{"formula": "Ga₂Al₅Sb₇", "sg": "R3m, #160", "xc": "DFT (PBEsol)", "elastic constant C13 [GPa]": 28.03, "elastic constant C33 [GPa]": 103.6, "elastic constant C44 [GPa]": 26.29, "Poisson's ratio from the Hill-averaged bulk and shear moduli": 0.265, "Vickers hardness (empirical model) [GPa]": 4.483, "aggregate compressional wave velocity VP [km/s]": 4.487}
{"formula": "MgCdZn₂Se₄", "sg": "P3m1, #156", "xc": "DFT (PBEsol)", "elastic constant C13 [GPa]": 37.40, "elastic constant C33 [GPa]": 100.5, "elastic constant C44 [GPa]": 16.16, "Poisson's ratio from the Hill-averaged bulk and shear moduli": 0.343, "aggregate compressional wave velocity VP [km/s]": 4.074, "shear sound speed (polycrystalline) [km/s]": 1.992}
{"formula": "HfZrInAl", "sg": "P4mm, #99", "xc": "DFT (PBEsol)", "elastic constant C13 [GPa]": 73.49, "elastic constant C33 [GPa]": 175.3, "elastic constant C44 [GPa]": 83.49, "isotropically averaged Drude plasma energy [eV]": 4.696, "ωp (basal plane) [eV]": 5.388, "free-carrier plasma energy in the c direction [eV]": 2.844}
{"formula": "LaSeO", "sg": "I4/mmm, #139", "xc": "DFT (PBEsol)", "elastic constant C13 [GPa]": 38.03, "elastic constant C33 [GPa]": 116.6, "elastic constant C44 [GPa]": 6.56, "Poisson's ratio from the Hill-averaged bulk and shear moduli": 0.359}
{"formula": "PSeCl", "sg": "R3m, #160", "xc": "rev-vdW-DF2", "elastic constant C13 [GPa]": 12.04, "elastic constant C33 [GPa]": 39.49, "elastic constant C44 [GPa]": 8.04, "Poisson's ratio from the Hill-averaged bulk and shear moduli": 0.276}
{"formula": "TiNbRu₂", "sg": "P4/mmm, #123", "xc": "HSE12", "elastic constant C13 [GPa]": 171.1, "elastic constant C33 [GPa]": 441.9, "elastic constant C44 [GPa]": 109.4, "Poisson's ratio from the Hill-averaged bulk and shear moduli": 0.300, "aggregate compressional wave velocity VP [km/s]": 6.621, "shear sound speed (polycrystalline) [km/s]": 3.537}
{"formula": "MoRhPt", "sg": "I4mm, #107", "xc": "DFT (PBEsol)", "elastic constant C13 [GPa]": 210.7, "elastic constant C33 [GPa]": 451.8, "elastic constant C44 [GPa]": 158.8, "isotropically averaged Drude plasma energy [eV]": 6.787, "ωp (basal plane) [eV]": 7.723, "direction-averaged ρλ [10⁻¹⁶ Ω m²]": 6.715}
{"formula": "RbZnP", "sg": "P6₃/mmc, #194", "xc": "DFT-LDA", "elastic constant C13 [GPa]": 13.34, "elastic constant C33 [GPa]": 63.61, "elastic constant C44 [GPa]": 19.35, "Poisson's ratio from the Hill-averaged bulk and shear moduli": 0.225, "aggregate compressional wave velocity VP [km/s]": 4.550, "shear sound speed (polycrystalline) [km/s]": 2.712}
{"formula": "Ir4Co", "sg": "R-3m", "xc": "DFT (PBEsol)", "elastic constant C13 [GPa]": 167.6, "elastic constant C33 [GPa]": 670.3, "elastic constant C44 [GPa]": 190.0, "largest local magnetic moment (spin contribution) [μB]": 1.516, "Poisson's ratio from the Hill-averaged bulk and shear moduli": 0.241, "aggregate compressional wave velocity VP [km/s]": 5.599}
{"formula": "Lu₂N", "sg": "R-3m, #166", "xc": "HSE06 hybrid DFT", "elastic constant C13 [GPa]": 34.34, "elastic constant C33 [GPa]": 187.5, "elastic constant C44 [GPa]": 26.51, "Poisson's ratio from the Hill-averaged bulk and shear moduli": 0.295, "aggregate compressional wave velocity VP [km/s]": 3.860, "shear sound speed (polycrystalline) [km/s]": 2.082}
{"formula": "Cd₄S₂SeTe", "sg": "I-4, #82", "xc": "DFT (PBEsol)", "elastic constant C13 [GPa]": 47.13, "elastic constant C33 [GPa]": 64.84, "elastic constant C44 [GPa]": 23.39, "Poisson's ratio from the Hill-averaged bulk and shear moduli": 0.363, "aggregate compressional wave velocity VP [km/s]": 3.712, "shear sound speed (polycrystalline) [km/s]": 1.719}
{"formula": "CuPd", "sg": "P-6m2", "xc": "r2SCAN meta-GGA", "elastic constant C13 [GPa]": 121.9, "elastic constant C33 [GPa]": 285.6, "elastic constant C44 [GPa]": 43.91, "Poisson's ratio from the Hill-averaged bulk and shear moduli": 0.355, "aggregate compressional wave velocity VP [km/s]": 4.848, "shear sound speed (polycrystalline) [km/s]": 2.301}